Sr2PaF11 [Ibam] / HSE06, on the structure from r2SCAN, of the electrons alone, at long wavelengths / refractive index from the HSE06 hybrid functional 1.444 / Δn (HSE06) 0.158